DFT results

formula	space group	case	theory	remark	net unpaired spin inside the atomic Voronoi polyhedron [electrons]
baddeleyite-type HfO2	-	fluorine–lutetium defect pair (FO–LuHf), charge +1, spin 1/2, on the O site with 3 Hf at a mean 2.08 Å, about C1 symmetry, nucleus: Hf with 7 O at 2.04 to 2.26 Å, 3.51 Å from the atom with the most spin	DD-PBE0 on HSE06 geometries	-	-0.003
HfZrO4	Pc	La on Hf's site next to Sc on Hf's site, polar orthorhombic phase, Hf and Zr in alternate (001) planes, charge -1, spin 1/2, about C1 symmetry, nucleus: Hf with 7 O at 2.05 to 2.20 Å, 3.12 Å from the atom with the most spin	PBEsol on HSE06 geometries	this charge is never the stable one	-0.005
3C-SiC	-	nickel substitutional on silicon (NiSi), 3C polytype, charge 0, spin 1, about Cs symmetry, nucleus: C with 4 Si at 1.88 to 1.89 Å, 4.76 Å from the atom with the most spin, mean of 2 alike	r²SCAN on HSE06 geometries	-	0.020
wurtzite GaN	P63mc, no. 186	aluminum–manganese defect pair (AlGa–MnGa), charge -1, spin 5/2, about C1 symmetry, nucleus: Mn with 4 N at 2.07 to 2.08 Å, part of the defect and with the most spin	PBEsol on HSE06 geometries	-	4.345